Computed values

DFT-r2SCAN run on MoW4Nb3 in P4mm, tetragonal, (110) face, 4.5 Å thick film finished: surface energy = 2.95 J/m²
DFT-r2SCAN run on Rh2Ti2La in I4/mmm, tetragonal, (100) face, 4.3 Å thick film finished: surface energy = 1.60 J/m²
DFT-r2SCAN run on MgIrGe in P4/nmm, (100) surface, 10.2 Å film finished: surface energy = 1.34 J/m²
HSEsol+SOC run on BaSiF6 in R-3m, (11-20) surface, 10.8 Å film (remark: doubtful: it includes the strain energy of another functional's geometry) finished: surface energy = 0.29 J/m²
DFT (LDA) run on RbLiCl2 in Cmcm, (100) surface, 6.1 Å film (remark: doubtful: it includes the strain energy of another functional's geometry) finished: surface energy = 0.43 J/m²
DFT-HSE06 run on ordered Mg0.5Hg0.5S in Cm, monoclinic, (010) face, 10.3 Å thick film finished: surface energy = 0.40 J/m²
DFT-r2SCAN run on AuPtScMg in F-43m, cubic, (110) face, 11.5 Å thick film finished: surface energy = 1.20 J/m²
mBEEF run on YPd2Sn in Fm-3m, (110) surface, 7.1 Å film (remark: doubtful: it includes the strain energy of another functional's geometry) finished: surface energy = 0.98 J/m²
PET-OMat-S (machine-learned potential) run on Al2Zn2Au5 in C2/m, monoclinic, (010) face, 4.4 Å thick film finished: surface energy = 0.63 J/m²
DFT-PBEsol run on InHg2Se in C2/m, monoclinic, (010) face, 10.2 Å thick film finished: surface energy = 0.32 J/m²
DFT-HSE06 run on Ta6WC7 in C2/m, (100) surface, 9.8 Å film (remark: doubtful: it includes the strain energy of another functional's geometry) finished: surface energy = 2.26 J/m²
DFT-PBEsol run on GaFe8 in I4/mmm, tetragonal, (110) face, 6.0 Å thick film finished: surface energy = 3.05 J/m²
PET-OMat-S (machine-learned potential) run on TaTi in Cmmm, orthorhombic, (100) face, 9.3 Å thick film finished: surface energy = 1.85 J/m²
DFT-r2SCAN run on Sr2P in R-3m, (11-20) surface, 8.8 Å film finished: surface energy = 0.61 J/m²
r2SCAN+rVV10 run on Si2C in I-4m2, (100) surface, 4.9 Å film finished: surface energy = 2.02 J/m²
DFT-HSE06 run on Pd3Ge4 in R-3m, (11-20) surface, 5.9 Å film (remark: doubtful: it includes the strain energy of another functional's geometry) finished: surface energy = 0.87 J/m²